Simulation summary

Q: What does RPBE-D3//r²SCAN+rVV10 give for SiH2Cl2 adsorbed on 4H-SiC(000-1), with one H on each top C atom (coverage 1.02 per nm², intact) (remark: not checked against measurements)?
A: The adsorption energy (negative if bound) is -0.34 eV.

Task: estimate the r²SCAN ΔSCF result for an O atom (of a hydroxyl; neighbours Ga at 1.90 Å (which has 5 O), In at 2.22 Å (6 O), In at 2.54 Å (4 O); H at 0.977 Å; 0.98 Å from the defect) at interstitial H (charge -1; as a hydroxyl; nearest metals Ga at 2.3 Å, In at 2.7 Å, In at 2.8 Å, In at 3.1 Å and Ga at 3.2 Å) in a-In–Ga–Zn–O with cation ratio In:Ga:Zn = 2:3:1 (remark: a learned potential made the glass; it may ionize in a larger cell; metals trap two of the electrons, and in HSE06 such forms are almost never as stable as charge +1; without the cell's charged background, about 0.2 eV higher per unit of positive charge).
Answer: core-level O 1s binding-energy shift (relative to its element's mean in the defect-free film) 1.67 eV

Task: estimate the RPBE molecular dynamics result for one impact of a neutral 25 eV Kr atom on Si0.5Ge0.5(100)-(2×1), with one Cl on each dimer atom (incident along the normal, on a line that passes 0.53 Å from Cl 2.0 Å above the top and 1.22 Å from Ge at the top, slab at 0 K) (remark: not checked against measurements; one trajectory, not a mean).
Answer: number of the slab's bonds left broken (between the atoms that remain, after relaxing) 6 and number of new bonds in the slab (between the atoms that remain, after relaxing) 11

Q: What does r²SCAN+rVV10 give for the Rh_3 cluster on α-cristobalite SiO2(101) (4.9 NH2/nm²) (most stable isomer not lying flat on the surface) (remark: the surface is metastable, as it has a lower form)?
A: The shortest Rh-Rh distance within the cluster is 2.31 Å, the shortest distance to a surface N atom is 2.08 Å, the net Bader charge on the cluster is -0.17 e, the net Hirshfeld spin moment on the cluster is 2.9 μB and the adhesion energy against the free cluster frozen in this shape (positive if bound) is 2.70 eV.

Task: estimate the rev-vdW-DF2 result for CH3CH(CH3)OH* → CH3CH(CH2)OH* + H* on Rh(111) at a MeCp precoverage of 1.9 nm⁻² (surface cell area 1.57 nm²) (remark: this method missed its lab check on clean surfaces' barriers; it binds differently on the clean surface; the clean surface's cell may differ in width).
Answer: energy of the transition state less that on the clean surface, both relative to the gas 0.18 eV

Task: estimate the HSE06 result for a vacant Ti site (Va_Ti) in rutile TiO2 (net magnetization 0 μB (q = -2), 1 μB (q = -3), metastable geometry for q = -3) (remark: one charge is never the lowest (negative U); an unsure charge correction; depends on the cell's size; such energies were too low in their lab check).
Answer: vertical photoionization energy (electron release from charge -3) 1.27 eV

Task: estimate the rev-vdW-DF2 result for the reaction Mo(CH2CHCH2)Cp(CO)2* → Mo(cyclo[CCHCHCHCH])(CH2CHCH2)(CO)2* + H* on Mo(321) precovered with 1.8 CH2CHCH2 per nm² (surface cell area 1.67 nm²) (remark: this method missed its lab check on clean surfaces' barriers; the layer rearranges into a higher form than its reference, and a lower one may exist; the search may have missed a lower arrangement of the layer).
Answer: energy of the transition state relative to the gas-phase reactant -4.27 eV and energy of the transition state less that on the clean surface, both relative to the gas 0.49 eV

Q: What does rev-vdW-DF2 give for an ordered monolayer of the alcohol C12H26O (R-OH → RO* + H*, R = dodecyl, H* on a surface anion) on bare RuO2(110) (2.55 molecules per nm², 1 per cell) (remark: this kind of calculation missed its lab check; r2SCAN+rVV10's magnetism here may be an artefact; such changes were mostly too negative; without spin, though the layer may be magnetic)?
A: The change in work function on coating is -0.85 eV.

Task: estimate the rev-vdW-DF2 result for the SiH3SiH2SiH2 adsorbate on a C54-type TiSi2(111) slab with Si termination and 10.3 preadsorbed CH3 per nm² (surface cell area 1.36 nm²) (remark: the surface itself rearranges; the layer rearranges into a higher form than its reference, and a lower one may exist; the layer has a lower arrangement that the search missed; may include a further rebuilding of the surface).
Answer: net Bader charge on the adsorbate -0.18 e, work function change on adsorption 0.39 eV and highest harmonic wavenumber of the adsorbate 2154 cm-1

Q: What does r2SCAN give for In substituting for Ru in amorphous Ru80P20 (mean of the per-site values) (remark: this method missed its lab check; a learned potential made the glass; some hops end in hardly any well; only 2 sites gave a value; sites were chosen for an easy hop of the host's atom)?
A: The activation energy of the vacancy hop relative to Ru's own (barrier difference less binding) is -1.02 eV.

Task: estimate the binary-encounter-Bethe (BEB) theory on Hartree-Fock orbitals with an ωB97M-V threshold result for gaseous BCl(NMe2)2 (name: chlorobis(dimethylamino)borane) (remark: this method missed its lab check).
Answer: peak total electron-impact ionization cross section 19.9 Å²

Q: What does TASK on r²SCAN geometries give for BAs (F-43m) with Ge on 3.12% of the B sites (1.1×10²¹ cm⁻³) (periodic array of neutral dopants, at the undoped r2SCAN lattice, no spin-orbit coupling) (remark: not checked against measurements)?
A: The shift of the valence band edge on doping (aligned at the host's cores) is -0.033 eV, the spectral weight kept by the valence band edge is 99 %, the share of the valence band edge on Ge is 1.9 %, the shift of the conduction band edge on doping (aligned at the host's cores) is -0.125 eV, the spectral weight kept by the conduction band edge is 97 % and the share of the conduction band edge on Ge is 5.2 %.

Task: estimate the r²SCAN+rVV10 result for one Ne atom on free-standing monolayer h-BN with a 13-atom hole (the three rings about one B) whose 9 rim atoms each carry one H (in its physisorption well).
Answer: calculated gap between the filled and empty levels at Γ (in a periodic sheet of 92 atoms) 5.06 eV

Task: estimate the LAK on r²SCAN geometries result for an In atom (bonded to 6 O; 3.16 Å from the defect) at interstitial H (charge +1; as a hydroxyl; nearest metals Ga at 2.4 Å, In at 2.6 Å, Ga at 2.6 Å, In at 2.9 Å and In at 2.9 Å) in amorphous In-Ga-Zn oxide (In:Ga:Zn = 3:1:1) (remark: such values missed their lab check, which had only other elements; a learned potential made the glass).
Answer: quadrupole coupling C_Q of ¹¹⁵In 160 MHz

Q: What does PBEsol ΔSCF on r²SCAN geometries give for a Ge–Zn defect pair (Ge_Al–Zn_Al) in sapphire (Al2O3) (charge 0, atom: Zn with 6 O at 1.91 to 2.26 Å, part of the defect) (remark: such values missed their lab check, which had only other elements)?
A: The core-level Zn 2p binding-energy shift (relative to Zn on Al's site at charge -1) is 0.60 eV.

Q: What does r²SCAN on HSE06 geometries give for La on Zr's site next to N on O's site in HfZrO4 (Pc) (polar orthorhombic phase, Hf and Zr in alternate (001) planes, charge +1, spin 1/2, on the O site with 2 Hf and 2 Zr at a mean 2.19 Å, about C1 symmetry, nucleus: Zr with 6 O at 1.97 to 2.25 Å and 1 N at 2.17 Å, 2.17 Å from the atom with the most spin) (remark: the isotropic part lacks core polarization; in a test radical the isotropic part was over 25% off the all-electron value)?
A: The axial ⁹¹Zr hyperfine coupling b (A∥ = a + 2b) is 0.37 MHz.

Q: What does LAK on r²SCAN geometries give for an O atom (bonded to 3 In and 1 Zn; 3.61 Å from the defect) at an O vacancy holding two H (charge 0; as two H on metals; the missing O was bonded to 1 In and 3 Zn; nearest metals In at 2.0 Å, Zn at 2.1 Å, Zn at 2.1 Å, Zn at 2.3 Å and In at 3.3 Å) in a-In-Zn-O (cation ratio In:Zn = 1:3) (remark: such values missed their lab check; a learned potential made the glass)?
A: The quadrupole coupling C_Q of ¹⁷O is -1.85 MHz.

Q: What does ωB97M-V//ωB97X-D3(BJ) give for the gas-phase ligand exchange SiH2(CH3)[N(CH3)2] + SiH4 ⟶ SiH3N(CH3)2 + SiH3CH3 (remark: not checked against measurements)?
A: The activation enthalpy at 298 K (from separated reactants, singlet path) is 258.9 kJ/mol.

Task: estimate the DD-PBE0 on HSE06 geometries result for O on P's site next to Te on P's site in zinc-blende GaP (F-43m) (charge +1, spin 1/2, about C1 symmetry, nucleus: Ga with 1 O at 1.95 Å, 2 P at 2.34 to 2.37 Å and 1 Te at 2.67 Å, 3.76 Å from the atom with the most spin) (remark: this charge is never the stable one).
Answer: net spin on the atom (in its Voronoi cell) 0.039 electrons

Q: What does harmonic transition-state theory on optB88-vdW//rev-vdW-DF2 give for the surface reaction SiH3CH3* → SiH2CH3* + H* over PtSi(011), Si-terminated, axes b < a < c, with a preadsorbed F density of 7.6 per nm² (surface cell area 1.58 nm²) (remark: the same calculation in rev-vdW-DF2 missed its lab check on clean surfaces' barriers; the layer has a lower arrangement that the search missed; the saddle has no imaginary mode on a rigid slab; the surface itself rearranges; counts from the reactant's rearranged layer; the top may be too high, as its layer is in a higher form than the reactant's; may include a further rebuilding of the surface; any barrier to entering the layer is left out)?
A: The log10 of the reaction probability per collision from the gas (300 °C, if the layer doesn't block it) is -5.7.

Task: estimate the optB88-vdW on rev-vdW-DF2 geometries result for an ordered monolayer of the alkyne C10H18 (R-C≡CH → RCC* + ½ H2, R = octyl) on clean silver (111) surface (grafting density 5.56 molecules/nm², 2 per simulation cell) (remark: not checked against measurements).
Answer: reaction energy per molecule (from the uncoated surface and the gas, negative if favourable) -0.94 eV

Q: What does HSE06 on r²SCAN geometries give for a Zn atom (neighbours O at 1.91, 1.92, 1.99 and 2.13 Å; nearest metal Zn at 2.77 Å; 3.87 Å from the defect) at an O vacancy (charge +2; the missing O was bonded to 3 Ga; nearest metals Ga at 1.8 Å, Ga at 2.2 Å, Ga at 2.5 Å, Zn at 2.9 Å and Zn at 3.8 Å) in a-Ga-Zn-O (cation ratio Ga:Zn = 1:1) (remark: such values missed their lab check; a learned potential made the glass; includes a lasting rearrangement of the glass)?
A: The quadrupole coupling C_Q of ⁶⁷Zn is 23.2 MHz and the field-gradient asymmetry η is 0.58.

Task: estimate the harmonic transition-state theory on optB88-vdW//rev-vdW-DF2 result for the reaction Ru(acac)2(CO)2* → Ru(acac)2(CO)* + CO* on Ru(0001) precovered with 5.0 O per nm² (1.59 nm² cell, acac: acetylacetonate) (remark: the same calculation in rev-vdW-DF2 missed its lab check on clean surfaces' barriers; any barrier to entering the layer is left out; may be too fast, as any rise to the separated fragments isn't counted).
Answer: log10 of the reaction probability per collision from the gas (300 °C, if the layer doesn't block it) 0.0

Q: What does rev-vdW-DF2 give for the dissociation of adsorbed CH3OH into adsorbed CH2OH and H on Ir(211) at an EtCp precoverage of 1.6 nm⁻² (surface cell area 1.82 nm²) (remark: the barrier may be too high, as the path starts above the reactants' lowest state)?
A: The C-H distance in the transition state (breaking bond) is 1.45 Å, the magnitude of the transition state's imaginary frequency (rigid slab) is 722 cm-1, the net Bader charge on the adsorbate in the transition state is 0.01 e and the zero-point correction to the forward barrier is -0.15 eV.

Task: estimate the rev-vdW-DF2//r²SCAN+rVV10 result for the reaction W(CO)5* → W(CO)4* + CO* (further dissociation; following W(CO)6 → W(CO)5* + CO*; the grafted W is bonded to four W of the surface) on pristine W(110) surface (1.13 nm² surface cell) (remark: not checked against measurements).
Answer: reaction energy 0.23 eV and reaction energy (to the product, at the best site found) -0.23 eV

Q: What does r²SCAN on HSE06 geometries give for a Lu–Cu defect pair (Lu_Hf–Cu_i) in monoclinic HfO2 (charge +1, spin 1/2, about C1 symmetry, nucleus: O with 1 Cu at 1.91 Å and 3 Hf at 2.13 to 2.19 Å, 1.91 Å from the atom with the most spin) (remark: in a test radical the isotropic part was over 25% off the all-electron value)?
A: The isotropic ¹⁷O hyperfine coupling a is -36.8 MHz and the axial ¹⁷O hyperfine coupling b (A∥ = a + 2b) is -18.7 MHz.

Task: estimate the HSE06-D3(BJ)//r²SCAN+rVV10 result for the reaction GaI2* + F* + HI(g) → GaI3* + HF(g) at the added Ga atom (originally bonded to 6 F) on GaF3(01-12) with one added GaF3 unit (2.01 nm² surface cell) (remark: not checked against measurements; a state may be metastable).
Answer: reaction energy of the ligand's uptake -0.28 eV

Task: estimate the PBEsol + harmonic transition-state theory on rescaled r²SCAN geometries and vibrations result for P migration by the interstitial mechanism in NbSi2 (P6222) (on the way P takes a site of Si and pushes that atom out, in the slowest direction, within the (001) plane) (remark: not checked against measurements; one saddle of the network is mostly a move of host atoms, with an assumed prefactor; most of the impurity would be trapped at vacancies, so a measured diffusivity would be lower).
Answer: log10 of the diffusivity in m²/s (100 °C) -16.0, log10 of the diffusivity in m²/s (400 °C) -11.7, log10 of the diffusivity in m²/s (800 °C) -9.7, activation energy of diffusion (Arrhenius slope at 400 °C) 0.71 eV and log10 of the diffusion prefactor D0 in m²/s (400 °C) -6.4

Task: estimate the DD-r²SCAN result for a Ge–H defect pair (Ge_Y–H_i) in cubic Y2O3 (lowest formation energy configuration for each q) (remark: not checked against measurements).
Answer: lowest principal value of the elastic dipole (positive if it expands the crystal) (charge 0) 4.1 eV, middle principal value of the elastic dipole (positive if it expands the crystal) (charge 0) 7.0 eV and highest principal value of the elastic dipole (positive if it expands the crystal) (charge 0) 9.7 eV

Q: What does r²SCAN molecular dynamics give for one impact of a neutral 25 eV Ar atom on (0001) surface of β-Si3N4 bearing 6.0 NH2 and 6.0 NH per nm², with 6.0 NH2 per nm² replaced by Cl (θ = 0° from the surface normal, impact parameter b = 0.08 Å (H, height 0.7 Å) and 0.49 Å (N, depth 0.1 Å), T_slab = 0 K, depth = 0 at the topmost host atom, negative above) (remark: one trajectory, not a mean)?
A: The gain in potential energy (at 240.3 fs) is 7.36 eV and the gain in potential energy (at 280.3 fs) is 6.98 eV.

Task: estimate the RPBE//rev-vdW-DF2 result for CH2CH* dissociating to CH2C* + H* on Al/Cu-terminated η2-CuAl(001) (b < c < a) (remark: not checked against measurements).
Answer: reaction energy (each species adsorbed separately) 0.50 eV

Q: What does PBE0-D3(BJ) on r²SCAN+rVV10 geometries give for one Kr atom in vitreous Al3O3N (lowest-energy solute site in one amorphous cell, centred 2.48 Å from the nearest atom of the solute-free host, minimum solute–host separation r(Kr–O) = 2.75 Å) (remark: not checked against measurements; a learned potential made the glass)?
A: The solution energy (from the free gas, negative if bound) is 1.47 eV.